DFT results

According to r2SCAN+rVV10, NiSi₂(111) on a CaIr₂P₂(0001) substrate (remark: this method failed a lab check: work of separation) has a work of separation of 2.33 J/m².
According to r2SCAN+rVV10, ScRh₃(100) on a FeAs₂(101) substrate, fit 2 (remark: this method failed a lab check: work of separation) has a work of separation of 3.72 J/m².
According to r2SCAN+rVV10, ZrH₂(112) on a ZrSiS(001) substrate has a work of separation of 1.38 J/m², a shortest distance across of 2.51 Å and a contact potential of -1.60 eV.
According to r2SCAN+rVV10, TiAl₃(101) on an AlF₃(112̄0) substrate (remark: this method failed a lab check: work of separation) has a work of separation of 0.699 J/m².
According to r2SCAN+rVV10, ZrTe(101̄0) on a Cu₃Au(100) substrate has a work of separation of 1.29 J/m², a shortest distance across of 2.60 Å and a contact potential of -0.0852 eV.
According to r2SCAN+rVV10, InGaO₃(0001) on a Rb₂Te(111) substrate has a work of separation of 0.605 J/m², a shortest distance across of 2.58 Å and an interface dipole of 0.922 eV.
At the r2SCAN+rVV10 level, Cmcm SnSe(010) on Pm-3m BaZrO3(100) shows a work of separation of 0.907 J/m², a shortest distance across of 2.91 Å and an interface dipole of 0.364 eV.
At the r2SCAN+rVV10 level, MgGeO₃(111̄) on a PbTi₃O₇(001) substrate shows a work of separation of 1.33 J/m², a shortest distance across of 1.77 Å and an interface dipole of -0.0733 eV.
At the r2SCAN+rVV10 level, FeRh(100) on a TiN(100) substrate, fit 2 shows a work of separation of 2.36 J/m², a shortest distance across of 2.18 Å and a contact potential of 1.50 eV.
At the r2SCAN+rVV10 level, P4/mbm Ta3B2(110) on Im-3m W(110) shows a work of separation of 7.16 J/m², a shortest distance across of 2.26 Å and a contact potential of 0.111 eV.
At the r2SCAN+rVV10 level, ThN(100) on a Cu(100) substrate shows a work of separation of 2.42 J/m², a shortest distance across of 3.20 Å and a contact potential of -2.07 eV.
At the r2SCAN+rVV10 level, InAs(100) on a CaGa₂As₂(112̄0) substrate shows a work of separation of 0.867 J/m², a shortest distance across of 2.60 Å and an interface dipole of 0.415 eV.